DFT results

* monoclinic K$_{2}$AcLaSe$_{4}$ (potassium actinium lanthanum selenide) in P2/m, on the lattice of K2AcLaS4: DD-r2SCANH calculated E$_{g}$ (direct) 3.623 eV
* rhombohedral YCd$_{2}$SbO$_{6}$ in R3, +0.75% shear strain between [0001] and [11-20]: MGGAC calculated E$_{g}$ (direct) 2.835 eV
* Al2TeSe4 in I4/m, -3% uniaxial strain along [110], other dimensions held: GW (G₀W₀@HSE06) calculated E$_{g}$ (direct) 3.071 eV
* trigonal AlSiCN in P3m1: MVS calculated E$_{g}$ (direct) 5.129 eV